Simulation summary

Compound & Symmetry & Theory & Result & experiment \\
\hline
Li₃PS₄ & No. 121 & GGA-PBEsol & hole effective mass (harmonic mean over directions) 1.296 m0; polycrystalline shear modulus in the Voigt-Reuss-Hill approximation 12.53 GPa; VRH Young's modulus 33.57 GPa; elastic stiffness constant C11 50.72 GPa; elastic stiffness constant C12 25.04 GPa; elastic stiffness constant C13 30.88 GPa & Li3PS4 (amorphous): Young's modulus 23 GPa (75Li2S-25P2S5 glass, approximate, ultrasonic velocities) \\
Lu₄ScLa₃S₁₂ & No. 6 & r²SCAN & hole effective mass (harmonic mean over directions) 0.578 m0; energy of mixing ΔE_mix (reference states: LaLuS₃ and ScLuS₃, both in space group Pnma) 11.39 meV/atom & - \\